Computed values

ωB97X-D3(BJ) predicts that gaseous MeCpH⁺ (doublet, cation of: 1-methylcyclopentadiene) has a net Hirshfeld spin on the carbon centre with no bonded hydrogen neighbours of 0.29, a lowest Hirshfeld spin population among the CH groups of 0.06, a highest Hirshfeld spin population among the CH groups of 0.39 and a Hirshfeld spin population on the CH₂ group of 0.04.